Computed values

monoclinic TlRb2Sb (P21/m) by r²SCAN+rVV10 → average volume of rubidium atoms by Bader partitioning 33.6 Å³, average volume of thallium atoms by Bader partitioning 47.3 Å³, average volume of antimony atoms by Bader partitioning 58.0 Å³
monoclinic HfCrTlSe4 (P2/m) by r²SCAN+rVV10 → average volume of thallium atoms by Bader partitioning 32.3 Å³, average volume of chromium atoms by Bader partitioning 10.8 Å³, average volume of hafnium atoms by Bader partitioning 13.0 Å³, average volume of selenium atoms by Bader partitioning 31.4 Å³
tetragonal InSr (I4/mmm) by DFT (r2SCAN) → average volume of strontium atoms by Bader partitioning 22.3 Å³, average volume of indium atoms by Bader partitioning 43.7 Å³
monoclinic La4GePS2 (P2/m) by r²SCAN+rVV10 → average volume of lanthanum atoms by Bader partitioning 22.9 Å³, average volume of germanium atoms by Bader partitioning 34.6 Å³, average volume of phosphorus atoms by Bader partitioning 32.4 Å³, average volume of sulfur atoms by Bader partitioning 30.0 Å³